Calculated properties

Crystal & Space group & Functional & Remark & Heat of formation [eV atom⁻¹] & measured \\
\hline
CoNiAu2Sn8 & I4/mmm & HSE06 & - & -0.02 & - \\
N$_{3}$O$_{2}$SSc$_{6}$ & C2/m, no. 12 & HSE06 & - & -2.35 & - \\
Au$_{5}$Cu$_{2}$Hg & I4/mmm, no. 139 & r²SCAN+SOC & - & 0.00 & - \\
HfSi & P6$_{3}$/mmc, no. 194 & HSE06 & doubtful: it includes the strain energy of another functional's geometry & -0.19 & HfSi (Pnma): formation enthalpy = -34 kcal/mol (298 K, listed as formation energy) \\
Sr2TiO4 & Pbam & r²SCAN+rVV10 & - & -3.26 & Sr2TiO4 (I4/mmm): formation enthalpy = -2287.4 kJ/mol (298 K) \\
cubic double perovskite AlNbO$_{6}$Sr$_{2}$ & - & SevenNet-l3i5 (machine-learned potential) & - & -2.95 & - \\
Al$_{4}$Ga$_{2}$InP$_{7}$ & Cm, no. 8 & HSE06 & - & -0.61 & - \\
NNi$_{3}$Pt & Pm$\bar{3}$m, no. 221 & TPSS & - & 0.04 & - \\